First-principles data

gaseous BOCl2, name: dichlorooxoboron by binary-encounter-Bethe (BEB) theory on Hartree-Fock orbitals with an ωB97M-V threshold (remark: not checked against measurements; its ionization threshold is unsure) → electron-impact ionization rate constant (Maxwellian EEDF, Te = 2 eV) 7.4e-17 m³/s, electron-impact ionization rate constant (Maxwellian EEDF, Te = 3 eV) 8.9e-16 m³/s, electron-impact ionization rate constant (Maxwellian EEDF, Te = 5 eV) 7.8e-15 m³/s, electron-impact ionization rate constant (Maxwellian EEDF, Te = 10 eV) 4.9e-14 m³/s
gaseous BCl(NMe3), name: chloro(trimethylamine)boron by binary-encounter-Bethe (BEB) theory on Hartree-Fock orbitals with an ωB97M-V threshold (remark: not checked against measurements) → electron-impact ionization rate constant (Maxwellian EEDF, Te = 2 eV) 1.3e-15 m³/s, electron-impact ionization rate constant (Maxwellian EEDF, Te = 3 eV) 6.1e-15 m³/s, electron-impact ionization rate constant (Maxwellian EEDF, Te = 5 eV) 2.8e-14 m³/s, electron-impact ionization rate constant (Maxwellian EEDF, Te = 10 eV) 1.2e-13 m³/s
gaseous Ir(NH2)2, name: diamidoiridium by binary-encounter-Bethe (BEB) theory on Hartree-Fock orbitals with an ωB97M-V threshold (remark: not checked against measurements; Hartree-Fock's electronic state may differ from DFT's) → electron-impact ionization rate constant (Maxwellian EEDF, Te = 2 eV) 5.4e-16 m³/s, electron-impact ionization rate constant (Maxwellian EEDF, Te = 3 eV) 3.5e-15 m³/s, electron-impact ionization rate constant (Maxwellian EEDF, Te = 5 eV) 1.9e-14 m³/s, electron-impact ionization rate constant (Maxwellian EEDF, Te = 10 eV) 8.8e-14 m³/s
gaseous Pd(PF3)3, name: tris(trifluorophosphine)palladium by binary-encounter-Bethe (BEB) theory on Hartree-Fock orbitals with an ωB97M-V threshold (remark: not checked against measurements; Hartree-Fock's electronic state may differ from DFT's) → electron-impact ionization rate constant (Maxwellian EEDF, Te = 2 eV) 2.6e-16 m³/s, electron-impact ionization rate constant (Maxwellian EEDF, Te = 3 eV) 2.1e-15 m³/s, electron-impact ionization rate constant (Maxwellian EEDF, Te = 5 eV) 1.4e-14 m³/s, electron-impact ionization rate constant (Maxwellian EEDF, Te = 10 eV) 9.1e-14 m³/s
gaseous Fe(CO), name: carbonyliron by binary-encounter-Bethe (BEB) theory on Hartree-Fock orbitals with an ωB97M-V threshold (remark: not checked against measurements; Hartree-Fock's electronic state may differ from DFT's; a ground state's spin is unsure) → electron-impact ionization rate constant (Maxwellian EEDF, Te = 2 eV) 9.8e-16 m³/s, electron-impact ionization rate constant (Maxwellian EEDF, Te = 3 eV) 4.3e-15 m³/s, electron-impact ionization rate constant (Maxwellian EEDF, Te = 5 eV) 1.6e-14 m³/s, electron-impact ionization rate constant (Maxwellian EEDF, Te = 10 eV) 5.9e-14 m³/s
gaseous BCl2(NHMe), name: dichloro(methylamino)borane by binary-encounter-Bethe (BEB) theory on Hartree-Fock orbitals with an ωB97M-V threshold (remark: not checked against measurements) → electron-impact ionization rate constant (Maxwellian EEDF, Te = 2 eV) 2e-16 m³/s, electron-impact ionization rate constant (Maxwellian EEDF, Te = 3 eV) 1.9e-15 m³/s, electron-impact ionization rate constant (Maxwellian EEDF, Te = 5 eV) 1.4e-14 m³/s, electron-impact ionization rate constant (Maxwellian EEDF, Te = 10 eV) 8.1e-14 m³/s
gaseous GeH4, name: germane by binary-encounter-Bethe (BEB) theory on Hartree-Fock orbitals with an ωB97M-V threshold (remark: not checked against measurements) → electron-impact ionization rate constant (Maxwellian EEDF, Te = 2 eV) 1.2e-16 m³/s, electron-impact ionization rate constant (Maxwellian EEDF, Te = 3 eV) 1.2e-15 m³/s, electron-impact ionization rate constant (Maxwellian EEDF, Te = 5 eV) 8.3e-15 m³/s, electron-impact ionization rate constant (Maxwellian EEDF, Te = 10 eV) 4.3e-14 m³/s
gaseous ZrF3Cl, name: chlorotrifluorozirconium by binary-encounter-Bethe (BEB) theory on Hartree-Fock orbitals with an ωB97M-V threshold (remark: not checked against measurements; Hartree-Fock's electronic state may differ from DFT's) → electron-impact ionization rate constant (Maxwellian EEDF, Te = 2 eV) 6.2e-17 m³/s, electron-impact ionization rate constant (Maxwellian EEDF, Te = 3 eV) 7.5e-16 m³/s, electron-impact ionization rate constant (Maxwellian EEDF, Te = 5 eV) 6.7e-15 m³/s, electron-impact ionization rate constant (Maxwellian EEDF, Te = 10 eV) 4.5e-14 m³/s